{"compound": "free-standing SnO2 in the rutile structure (P42/mnm, (001) slab, thickness = 7 cation layers)", "system": "uncovered surfaces", "method": "r2SCAN+rVV10", "remark": "not checked against measurements", "σ_surf along the 4.75 Å cell vector (tension-positive convention) [N/m]": 2.78, "surface stress ⊥ 4.75 Å cell edge (+ tensile, − compressive) [N/m]": 2.78, "absolute in-plane shear surface stress parallel to the 4.75 Å cell edge [N/m]": 4.19}
{"compound": "freestanding (01-12)-oriented α-Al2O3 (corundum structure, R-3c) film 6 cation layers thick", "system": "indexed with a = 4.8 Å, b = 4.8 Å, c = 13.0 Å, no adsorbates", "method": "r2SCAN+rVV10", "remark": "not checked against measurements", "σ_surf along the 4.75 Å cell vector (tension-positive convention) [N/m]": 0.06, "surface stress ⊥ 4.75 Å cell edge (+ tensile, − compressive) [N/m]": 1.62, "absolute in-plane shear surface stress parallel to the 4.75 Å cell edge [N/m]": 0.00}